With HSE, we obtain for the TiPtPdAu (100) surface [No. 119] (3.9 Å thick layer) an E_vac − E_F of 5.21 eV.

With HSE, we obtain for the Pt7AlGe2 (100) surface [No. 139] (7.9 Å thick layer) an E_vac − E_F of 5.14 eV.

Calculations on the Ni5Ge (100) surface [No. 12] (14.7 Å thick layer) with HSE (remark: doubtful: the run may have ended in a false, metastable or unconverged electronic or spin state) yield an E_vac − E_F of 3.74 eV.

With LDA, we obtain for the Hf2Zn2Ga (110) surface [No. 65] (8.0 Å thick layer) an E_vac − E_F of 4.03 eV.

Calculations on the ordered Hf0.8Ti0.2N (001) surface [No. 87] (8.9 Å thick layer) with HSE yield an E_vac − E_F of 1.85 eV.

Calculations on the Ni2Se3 (10-11) surface [No. 167] (5.0 Å thick layer) with LDA yield an E_vac − E_F of 5.41 eV.

Calculations on a (010) film of Ca2PtP (thickness ≈ 9 Å, indices referred to the ordered cell) with optB88-vdW yield an E_vac − E_F of 3.13 eV.

Calculations on the (100) surface of In2Sn5 [Immm] (8.5 Å film) with r²SCAN yield an E_vac − E_F of 4.07 eV.

Calculations on the Sc3RuGa2Al3 (10-10) surface [No. 189] (17.2 Å thick layer) with HSE yield an E_vac − E_F of 3.64 eV.

Calculations on the (110) surface of La8Zn [I4/mmm] (7.5 Å film) with HSE yield an E_vac − E_F of 2.86 eV.

Calculations on the (100) surface of PtIn5 [P21/m] (8.3 Å film) with HSE yield an E_vac − E_F of 4.02 eV.

Calculations on a (001) film of CrP4 (thickness: approx. 11 Å) with r²SCAN (remark: doubtful) yield an E_vac − E_F of 5.23 eV.

With rev-vdW-DF2, we obtain for the Rh3Si (101) surface [No. 140] (4.3 Å thick layer) an E_vac − E_F of 5.25 eV.

Calculations on the (110) surface of Z phase (NbCrN) (10.6 Å thick layer) with mBEEF yield an E_vac − E_F of 3.76 eV.

Calculations on the Au6AgIn2 (100) surface [No. 136] (4.4 Å thick layer) with vdW-DF-cx yield an E_vac − E_F of 4.34 eV.

With GGA-PBEsol, we obtain for the (10-10) surface of HfTaN2 [P-3m1] (7.7 Å film) an E_vac − E_F of 4.11 eV.

With r²SCAN, we obtain for a (010) film of Hf3Ti2In (about 13 Å thick ({110} on the underlying tetragonal axes)) an E_vac − E_F of 4.05 eV.

Calculations on the MgCoAs (010) surface [No. 62] (7.9 Å thick layer) with r²SCAN yield an E_vac − E_F of 4.27 eV.

Calculations on a (100) film of Ca4Sb2N (thickness ≈ 10 Å, indices referred to the ordered cell, Ba substituted for the outermost Ca) with mBEEF yield an E_vac − E_F of 3.83 eV.

Calculations on the Au3Ag8 (100) surface [No. 12] (4.4 Å thick layer) with r2SCAN+SOC yield an E_vac − E_F of 4.46 eV.

With HISS, we obtain for the Y5Ru4Ni (110) surface [No. 123] (9.5 Å thick layer) an E_vac − E_F of 3.41 eV.

Calculations on the LaScTiIr2 (100) surface [No. 119] (8.5 Å thick layer) with HSE yield an E_vac − E_F of 3.15 eV.

Calculations on the La3Pd3Ge (010) surface [No. 44] (6.5 Å thick layer) with r2SCAN+SOC yield an E_vac − E_F of 3.15 eV.

Calculations on the Nb2Co (101) surface [No. 140] (9.6 Å thick layer) with HSE yield an E_vac − E_F of 4.02 eV.